triclinic ZrGe₈Si₃Se₂₄ (space group No. 1) by r2SCAN+rVV10 -> E_form -0.42 eV atom⁻¹